Sr$_2$PtAg in P4/mmm by DFT-r2SCAN -> spectral extent of optical hyperbolicity 0.00 eV, avg. Im ε$_{inter}$ for λ from 800 to 2500 nm 5.2